Calculated properties

[DFT-r2SCAN] Σ5 (210)[001] symmetric tilt boundary in fcc Cu containing interstitial N, GB coverage of one N atom per 0.14 nm², uniaxial strain along the GB normal at 0 K with no lateral strain, 30-site bicrystal supercell, shortest dimension 3.6 Å, 12 Å between GBs, zero strain at the solute-free bicrystal length, positive in tension: normal stress (at 0% strain) = -7.6 GPa, normal stress (at 3% strain) = -0.7 GPa, normal stress (at 6% strain) = 5.0 GPa, normal stress (at 9% strain) = 9.5 GPa, normal stress (at 10.5% strain) = 11.0 GPa, normal stress (at 11.25% strain) = 11.7 GPa